NbMoS4 (P-6m2, #187) | optB88-vdW | volume 18.9 Å³/atom
Fe2AsCl (P4mm, #99) | PBE+D3(BJ) | density of states within about 0.2 eV of the Fermi level 0.474 states/eV per atom | mean Fermi velocity 3.060 10⁵ m/s | spin polarisation near the Fermi level 22.97 % | largest spin moment on one atom 2.287 μB
In3Sn (Fm-3m, #225) | r2SCAN | volume 26.9 Å³/atom
TiNbRu2 (P4/mmm, #123), (110) surface plane, film 8.6 angstroms in thickness | r2SCAN | work function 4.48 eV
GeSnO4 (Cmmm, #65), (010) surface plane, film 6.6 angstroms in thickness | PBE | ionization energy 7.68 eV
Li3Bi (P63/mmc, #194), (0001) surface plane, film 4.2 angstroms in thickness | HSE06 | theoretical smallest direct gap 1.340 eV
PbWO4 (C2/c, #15), W_Pb (q = 0), simulation box of 24 atoms | LDA | mean outward shift of the defect site's first shell of neighbours -0.248 Å | largest shift of a host atom 0.966 Å
ZrTi2NbN4 (R3m, #160) | PBEsol | energy of formation -1.72 eV/atom